Calculated properties

At the r²SCAN+rVV10 level, an unsupported (11-20) slab of corundum-type α-Ga$_{2}$O$_{3}$ (space group R-3c) containing 3 cation layers (Miller indices referred to a 5.0 × 5.0 × 13.4 Å cell, clean surface) (remark: not checked against measurements; it may have no barrier to the lower form; only metastable) shows a surface stress along the 5.33 Å cell edge (tensile positive) of 0.76 N/m, a surface stress f$_{⊥}$ (perpendicular to the 5.33 Å cell edge, positive for tension) of 2.95 N/m and an abs. shear surface stress (along the 5.33 Å cell axis) of 1.58 N/m.